crystal, space group, case, method, remark, result
gas-phase dissociation Se(NH2)(OtBu) → Se(OtBu) + NH2, -, -, r2SCAN-D4//ωB97X-D3(BJ), not checked against measurements, bond dissociation energy at 0 K 2.40 eV
gas-phase conversion of Zr(OH)₂F₂ to Zr(OH)₃F via protonolysis by H₂O with release of HF, -, -, ωB97X-D3(BJ), -, Zr-O distance (new bond in the first product) 1.92 Å; Zr-O Mayer bond order (new bond in the first product) 0.91; Hirshfeld charge on the Zr in the first product 0.92 e; H-F distance (new bond in the second product) 0.93 Å; H-F Mayer bond order (new bond in the second product) 0.97
m-HfO₂, -, "Ti substituting for Hf neighboring S substituting for O, charge -1, spin 1/2, on the O site with 3 Hf at a mean 2.08 Å, about C1 symmetry, nucleus: O with 1 Ti at 1.91 Å and 2 Hf at 2.03 to 2.12 Å, 1.91 Å from the atom with the most spin", hybrid DFT (HSE06), -, principal ¹⁷O hyperfine value (smallest in size) 4.30 MHz; principal ¹⁷O hyperfine value (middle in size) 4.92 MHz; principal ¹⁷O hyperfine value (largest in size) 5.65 MHz; core-polarization part of the isotropic ¹⁷O hyperfine coupling -1.61 MHz
single Rh interstitial in amorphous SiO₂ containing one OH group for every six Si atoms, -, "charge q = +1, E_F − E_VBM = E_g/2, mean of the per-cell minimum-energy sites", DD-PBE0 on r2SCAN geometries, not checked against measurements; the glass is a bond-switching model, solution energy (against a free Rh atom) -2.55 eV
H_i near a-Al₂O₃ on β-Ga₂O₃(-201), -, "0.2 Å into the β-Ga2O3 from interface 1, bonded to 1 O at charge +1, bonded to 3 Al at charge -1", DFT (r2SCAN), one site in one model; one charge is only metastable; includes a wider rearrangement of the stack; not converged with the cell's size; the same calculation in HSE06 missed its lab check, transition level above valence band of β-Ga2O3 (+1/0) 4.76 eV; transition level above valence band of β-Ga2O3 (+1/-1) 3.38 eV
N₂H₄/Ir(111) with 1.9 EtCp nm⁻² preadsorbed, -, slab cell with a surface area of 1.61 nm², optB88-vdW//rev-vdW-DF2, the same calculation in rev-vdW-DF2 missed its lab check on clean surfaces, adsorption energy (negative if bound) -1.34 eV
"reaction intermediate of Si–C bond cleavage by NH₂O⁻ ions in water for Si(OSiH₃)(OH)₂-CH₃, a molecular cluster representing low-k SiCOH", -, "3 further explicit waters, etchant at 1 mol/L, associative path; at this point: adduct", B3LYP-D4/C-PCM, -, Si-C distance (bond to the leaving group) 1.882 Å
ordered Hf₀.₅Zr₀.₅O₂, "Pc, no. 7", "N substituting for O neighboring N substituting for O, polar orthorhombic phase, Hf and Zr in alternate (001) planes, charge +3, at a 3-fold site of O and a 4-fold site of O, C1 symmetry, local vibrational mode: the only one, mainly a stretch of N-N", DFT (r2SCAN), "its lab check passed, but had no case like this", isotope shift of the harmonic wavenumber (¹⁵N in place of ¹⁴N at both of the defect's N) -65.0 cm-1
Nb, Im-3m, "free-standing 2.05 nm diameter [100] nanowire, 60 atoms per repeat, 300 K, current along the wire", PBEsol on rescaled r2SCAN geometries, not checked against measurements; the k-mesh may miscount a channel, ballistic conductance 49.2 G₀; ballistic conductance per cross-sectional area 1.18 ×10¹⁵ S/m²; ratio to the bulk's ballistic conductance per area 0.596; ratio to the bulk's conductivity (at the same constant relaxation time) 0.441
"(Be, Ti)-codoped AlN in the rocksalt structure (25% and 25% of cation sites, respectively)", -, "unstressed, disorder represented by a single Al₂₄Be₁₂Ti₁₂N₄₈ quasirandom cell", r2SCAN+rVV10, -, effective coordination number of N 4.8; mean bond length of N 1.957 Å
zinc-blende GaAs, F-43m, "Te on As's site next to a vacancy of Ga, charge 0, spin 1, about C3v symmetry, nucleus: Ga with 4 As at 2.45 to 2.46 Å, 4.82 Å from the atom with the most spin, mean of 6 alike", r2SCAN on HSE06 geometries, the ground state is unsure; probably depends on the cell's size; the isotropic part lacks core polarization; in a test radical the isotropic part was over 25% off the all-electron value, isotropic ⁶⁹Ga hyperfine coupling a -5.61 MHz; axial ⁶⁹Ga hyperfine coupling b (A∥ = a + 2b) 0.20 MHz
PF₂O* → PFO* + F* on Co(0001), -, -, rev-vdW-DF2, -, P-F distance in the transition state (breaking bond) 2.35 Å; magnitude of the transition state's imaginary frequency (rigid slab) 178 cm-1; net Bader charge on the adsorbate in the transition state -0.84 e; zero-point correction to the forward barrier -0.05 eV
Cu substituting for Si at the coincidence interface of tetragonal MoSi₂(110) with β-Si₃N₄(0001), -, "Γ = 1/0.53 atoms/nm², 3:1 interface supercell, twisted by 29.9°, Si₃N₄ lattice strained 3.1% and 2.8%", RPBE, "not checked against measurements; an idealized interface, with no sites tried inside the Si3N4", segregation energy from a substitutional site in bulk MoSi2 (negative if bound) (most stable site) 0.13 eV
Mo₃Si, "Pm-3n, no. 223", "S at a vacancy trap on the Mo sublattice, S with 6 Mo and 3 Si neighbors", DFT (r2SCAN), -, Bader charge of S -1.06 e; Bader volume of S 15.1 Å³
V2N, P-31m, "Au migration by the vacancy mechanism, on V's site, paired with a vacancy of V", DFT (r2SCAN), -, Bader charge of Au (at the transition state) -0.70 e; magnetic moment of Au (at the transition state) 0.01 μB; relaxation volume (at the transition state) 7.6 Å³; shortest Au-N distance (at the transition state) 2.15 Å; shortest Au-V distance (at the transition state) 2.59 Å
the reaction AlH3(N(CH3)3)* → AlH2(N(CH3)3)* + H* on Al/Ni-terminated NiAl(110) precovered with 2.4 dmap per nm², -, "1.64 nm² cell, dmap: 1-dimethylamino-2-propoxide", harmonic transition-state theory on optB88-vdW//rev-vdW-DF2, "the same calculation in rev-vdW-DF2 missed its lab check on clean surfaces' barriers; the layer has a lower arrangement that the search missed; may be too fast, as any rise to the separated fragments isn't counted", log10 of the forward rate constant in s⁻¹ (200 °C) 12.3; log10 of the forward rate constant in s⁻¹ (300 °C) 12.5; log10 of the forward rate constant in s⁻¹ (400 °C) 12.7
CH3CH(CH3)OH adsorbed on Mo(110) precovered with 3.6 PF3 per nm², -, 1.12 nm² cell, rev-vdW-DF2, -, net Bader charge on the adsorbate 0.06 e; work function change on adsorption -0.56 eV; highest harmonic wavenumber of the adsorbate 3451 cm-1
the gas-phase protolysis Rh(CH2CHCH2)3 + CH3C(O)OH → Rh(CH2CHCH2)2(CH3C(O)O) + CH3CHCH2, -, -, ωB97X-D3(BJ), -, "activation entropy at 298 K and 1 bar (from separated reactants, singlet path) -176.5 J/(mol K); zero-point contribution to the activation enthalpy (from separated reactants, singlet path) -8.7 kJ/mol"
hexagonal La₂O₃, "P-3m1, no. 164", "Au substituting for La, dopant-favourable growth limit, (Δμ_Au, Δμ_La) = (0, -7.53) eV with respect to the elements", r2SCAN with HSE06 band edges, not checked against measurements, formation energy with Fermi level at valence band top (charge +4) -1.76 eV; formation energy with Fermi level at valence band top (charge +3) -1.32 eV; formation energy with Fermi level at valence band top (charge +2) -0.59 eV; formation energy with Fermi level at valence band top (charge 0) 1.74 eV; formation energy with Fermi level at valence band top (charge -1) 4.47 eV; formation energy with Fermi level at valence band top (charge -2) 6.28 eV
the aqueous cleavage of the Si-O bond of Si(OSiH3)2(CH3)-OSiH3 (a cluster model of a low-k organosilicate) by HF with H3O⁺, -, "3 further explicit waters, etchant at 1 mol/L, its parts already together, associative path", ωB97M-V/C-PCM//B3LYP-D4, this method missed its lab check, "Gibbs energy barrier at 25 °C (largest rise from the reactants or any minimum reached first) 100.0 kJ/mol; log10 of the Eyring rate per bond in s⁻¹ (25 °C, 1 mol/L of preassociated etchant) -4.7"
c-BN, -, "missing B atom neighboring Si substituting for B, charge 0, spin 1, about Cs symmetry, nucleus: B with 4 N at 1.53 to 1.58 Å, 1.53 Å from the atom with the most spin, mean of 2 alike", hybrid DFT (HSE06), in a test radical the isotropic part was over 25% off the all-electron value, isotropic ¹¹B hyperfine coupling a -9.76 MHz; axial ¹¹B hyperfine coupling b (A∥ = a + 2b) 1.57 MHz
amorphous ternary oxide containing indium and zinc in a mole ratio of 1 to 2, -, "Zn atom (bonded to 3 O and 1 H; to 4 O without the defect; 1.86 Å from the defect) at an O vacancy holding one H (charge +1; as H on metal; the missing O was bonded to 4 Zn; nearest metals Zn at 1.9 Å, Zn at 1.9 Å, Zn at 2.0 Å, Zn at 2.5 Å and Zn at 3.5 Å)", DFT (r2SCAN), such values missed their lab check; a learned potential made the glass, quadrupole coupling C_Q of ⁶⁷Zn -20.8 MHz; field-gradient asymmetry η 0.79
bare InP(110), -, "adsorbed product of the step ZnEt2 → ZnEt* + Et*, coverage 0.68 per nm²", r2SCAN on r2SCAN+rVV10 geometries, the product may have lower forms, shift of the vacuum level by the adsorbate (relative to the adsorbate-free surface) -0.32 eV
Si-I, -, "substitutional Te neighboring substitutional Ga, charge 0, spin 1/2, about C3v symmetry, nucleus: Si with 4 Si at 2.35 to 2.36 Å, 3.65 Å from the atom with the most spin, mean of 6 alike", hybrid DFT (HSE06), the cell is far too small for this state; sensitive to the k-mesh, net spin on the atom (in its Voronoi cell) 0.011 electrons; net s spin on the atom (in its PAW sphere) 0.001 electrons; net d spin on the atom (in its PAW sphere) 0.001 electrons
"(Li, Hf)-codoped AlN in the rocksalt structure (4.17% and 8.33% of cation sites, respectively)", -, "unstressed, disorder represented by a single Al₄₂Hf₄Li₂N₄₈ quasirandom cell", HSE06 on r2SCAN+rVV10 geometries, not checked against measurements, highest filled level relative to the wurtzite phase's (aligned at the anions) 0.16 eV; lowest empty level relative to the wurtzite phase's (aligned at the anions) -0.95 eV
amorphous TeO2, -, "reaction Te-O + H2O → Te-OH + H-O of one molecule with one Te-O bond, at one 2.02 Å bond picked as typical, with the attacked Te bonded to 4 O, and the leaving O to 2 Te at an angle of 119° to the bond", PBE0-D3(BJ) on r2SCAN+rVV10 geometries, the same calculation in r2SCAN+rVV10 missed its lab check on reaction energies; a learned potential made the glass; the attacked bond doesn't fully break, "reaction energy (from the free gas and the empty glass, negative if favourable) 0.38 eV"
GaSb (space group F-43m) doped with 5.5×10²⁰ cm⁻³ Ca occupying 3.12% of the Ga sublattice, -, "neutral-dopant supercell, cell held at the pristine r2SCAN+rVV10 lattice, point symmetry 3m at the site, spin-orbit coupling omitted", DFT (r2SCAN), "not checked against measurements; another form is close in energy, and other methods may prefer it", "dopant scattering potential for holes (rms matrix element times cell volume, between states 0.52 Å⁻¹ apart and 0.30 eV from the band edge) 87 eV Å³"
diamond-cubic Ge, Fd-3m, "Y on Ge's site, at the measured lattice, charge 0, spin 1/2, about C3v symmetry", r2SCAN on HSE06 geometries, this charge is never the stable one; probably depends on the cell's size; sensitive to the k-mesh, net spin on all the Ge atoms 0.99 electrons; net spin on all the Y atoms 0.01 electrons
TiN, "Fm-3m, no. 225", "P at a vacancy trap on the Ti sublattice, P coordination: 3 N, incl. E_f(V_Ti) vs. elemental Ti, P source: P2 gas", PBEsol on rescaled r2SCAN geometries, not checked against measurements, solution energy (without zero-point energy) 4.64 eV; solution energy (with zero-point energy from r2SCAN) 4.69 eV
β-Si₃N₄(0001) with surface densities of 6.0 nm⁻² for NH₂ and 6.0 nm⁻² for NH, -, "band of the twist of NH2 bonded to Hf and Si (mixed with the wag of NH2 bonded to Hf and Si; the higher in wavenumber of 2 such; one mode per cell) at the reacting site before the step N-HfCl2(NH2)* + NH3 → N-HfCl(NH2)2* + HCl (earlier: HfCl4 binds at N-H and loses Cl as HCl, then NH3 replaces the grafted group's Cl with NH2, releasing HCl), 1.5 nm² per periodic cell", DFT (PBEsol), not checked against measurements, "infrared intensity (per cell, field normal to the surface) 22 km/mol"
clean (11-20) surface of the 4H polytype of SiC, -, "C atom (bonded to 2 H, O and C) of intact adsorbed EtOH, adsorbate coverage of 0.93 per nm²", r2SCAN ΔSCF on r2SCAN+rVV10 geometries, "at best metastable, as a reacted form is lower", initial-state part of the C 1s shift (relative to the substrate's own line) 2.71 eV
gaseous InCpMe, -, name: (cyclopentadienyl)(methyl)indium, G0W0@ωB97X-D3(BJ)//ωB97X-D3(BJ), not checked against measurements, "binding energy of occupied level 7 (counted from the highest, with levels of like energy grouped) 13.4 eV; binding energy of occupied level 8 (counted from the highest, with levels of like energy grouped) 13.9 eV; binding energy of occupied level 9 (counted from the highest, with levels of like energy grouped) 13.9 eV; binding energy of occupied level 10 (counted from the highest, with levels of like energy grouped) 17.2 eV; binding energy of occupied level 11 (counted from the highest, with levels of like energy grouped) 17.7 eV; binding energy of occupied level 12 (counted from the highest, with levels of like energy grouped) 21.3 eV"